Simulation summary

- SrV<sub>2</sub>O<sub>5</sub> (Pmmn, #59): r²SCAN+U average on-site force constant of Sr 123 N/m, average on-site force constant of V 555 N/m, average on-site force constant of O 231 N/m
- AlSbO<sub>4</sub> (Cmmm, #65): r²SCAN average on-site force constant of Al 273 N/m, average on-site force constant of Sb 637 N/m, average on-site force constant of O 282 N/m
- CaLa2RhO6 (P21/c): r²SCAN average on-site force constant of Ca 187 N/m, average on-site force constant of La 152 N/m, average on-site force constant of Rh 524 N/m, average on-site force constant of O 153 N/m
- RbKCa<sub>2</sub>Sb<sub>2</sub> (P4mm, #99): r²SCAN+rVV10 average on-site force constant of Rb 21 N/m, average on-site force constant of K 15 N/m, average on-site force constant of Ca 73 N/m, average on-site force constant of Sb 67 N/m
- CsNa<sub>3</sub>Li<sub>12</sub>Ge<sub>4</sub>O<sub>16</sub> (I4/m, #87): r²SCAN average on-site force constant of Cs 77 N/m, average on-site force constant of Na 35 N/m, average on-site force constant of Li 78 N/m, average on-site force constant of Ge 613 N/m, average on-site force constant of O 218 N/m
- MnAu2 (I4/mmm): r²SCAN average on-site force constant of Mn 97 N/m, average on-site force constant of Au 104 N/m
- Cu<sub>2</sub>Cr<sub>3</sub>TiS<sub>8</sub> (R-3m, #166): r²SCAN average on-site force constant of Cu 96 N/m, average on-site force constant of Cr 167 N/m, average on-site force constant of Ti 111 N/m, average on-site force constant of S 151 N/m
- C<sub>12</sub>H<sub>12</sub>Ag<sub>2</sub>CoN<sub>8</sub> (P-42<sub>1</sub>c, #114): r²SCAN+rVV10 average on-site force constant of Ag 154 N/m, average on-site force constant of Co 253 N/m, average on-site force constant of C 818 N/m, average on-site force constant of N 636 N/m, average on-site force constant of H 230 N/m
- ZrTeS<sub>2</sub> (P2<sub>1</sub>/m, #11): r²SCAN+rVV10 average on-site force constant of Zr 192 N/m, average on-site force constant of Te 102 N/m, average on-site force constant of S 129 N/m
- Bi<sub>2</sub>InS<sub>4</sub>Cl (C2/m, #12): r²SCAN+rVV10 average on-site force constant of Bi 98 N/m, average on-site force constant of In 116 N/m, average on-site force constant of S 109 N/m, average on-site force constant of Cl 36 N/m
- LiGaCl<sub>3</sub> (Pnma, #62): r²SCAN average on-site force constant of Li 17 N/m, average on-site force constant of Ga 194 N/m, average on-site force constant of Cl 73 N/m
- Ho2O3 (C2/m): r²SCAN average on-site force constant of Ho 259 N/m, average on-site force constant of O 175 N/m
- CaGeO<sub>3</sub> perovskite (Pnma, #62): r²SCAN average on-site force constant of Ca 143 N/m, average on-site force constant of Ge 389 N/m, average on-site force constant of O 215 N/m
- BaMn<sub>2</sub>Sn<sub>2</sub> (I4/mmm, #139): r²SCAN average on-site force constant of Ba 59 N/m, average on-site force constant of Mn 77 N/m, average on-site force constant of Sn 101 N/m
- Sc<sub>2</sub>Te<sub>3</sub> (R-3, #148): r²SCAN+rVV10 average on-site force constant of Sc 100 N/m, average on-site force constant of Te 91 N/m
- double perovskite NaSm<sub>2</sub>IrO<sub>6</sub>: r²SCAN average on-site force constant of Na 106 N/m, average on-site force constant of Sm 186 N/m, average on-site force constant of Ir 689 N/m, average on-site force constant of O 187 N/m
- Tb<sub>2</sub>FeC<sub>4</sub> (Ibam, #72): r²SCAN average on-site force constant of Tb 175 N/m, average on-site force constant of Fe 313 N/m, average on-site force constant of C 333 N/m
- RbSmO<sub>2</sub> (R-3m, #166): r²SCAN average on-site force constant of Rb 48 N/m, average on-site force constant of Sm 211 N/m, average on-site force constant of O 114 N/m
- RbTmO<sub>2</sub> (R-3m, #166): r²SCAN average on-site force constant of Rb 58 N/m, average on-site force constant of Tm 238 N/m, average on-site force constant of O 136 N/m
- Mg<sub>2</sub>VSbO<sub>6</sub> (R3, #146): r²SCAN average on-site force constant of Mg 174 N/m, average on-site force constant of V 296 N/m, average on-site force constant of Sb 572 N/m, average on-site force constant of O 217 N/m
- quadruple perovskite Cu3Fe4O12Tm: r²SCAN+U average on-site force constant of Tm 83 N/m, average on-site force constant of Cu 361 N/m, average on-site force constant of Fe 249 N/m, average on-site force constant of O 208 N/m
- ordered Sc<sub>2</sub>Te<sub>2.5</sub>S<sub>0.5</sub> (C2/m, #12): r²SCAN+rVV10 average on-site force constant of Sc 95 N/m, average on-site force constant of Te 95 N/m, average on-site force constant of S 76 N/m
- Cu3Nb2O8 (P-1): r²SCAN average on-site force constant of Cu 217 N/m, average on-site force constant of Nb 586 N/m, average on-site force constant of O 230 N/m
- Cr<sub>2</sub>TiO<sub>4</sub> (I4<sub>1</sub>/amd, #141): r²SCAN+U average on-site force constant of Cr 218 N/m, average on-site force constant of Ti 503 N/m, average on-site force constant of O 212 N/m